At the HSE06 hybrid DFT level, an indium–fluorine defect pair (InGa–FN) in wurtzite gallium nitride (P6₃mc, no. 186) (charge +1, spin 1/2, about Cs symmetry, nucleus: Ga with 4 N at 1.93 to 1.95 Å, 3.26 Å from the atom with the most spin, mean of 2 alike) (remark: this charge is never the stable one; the isotropic part lacks core polarization) shows an isotropic ⁶⁹Ga hyperfine coupling a of 32.4 MHz and an axial ⁶⁹Ga hyperfine coupling b (A∥ = a + 2b) of 2.13 MHz. According to PBEsol on HSE06 geometries, a beryllium–aluminum defect pair (BeGa–AlGa) in beta-gallium oxide (charge +1, spin 1, on the Ga site with 4 O at a mean 1.84 Å and the Ga site with 6 O at a mean 2.00 Å, about C1 symmetry, nucleus: Ga with 6 O at 1.91 to 2.18 Å, 2.18 Å from the atom with the most spin) (remark: the isotropic part lacks core polarization) has an isotropic ⁶⁹Ga hyperfine coupling a of -23.5 MHz and an axial ⁶⁹Ga hyperfine coupling b (A∥ = a + 2b) of 0.18 MHz.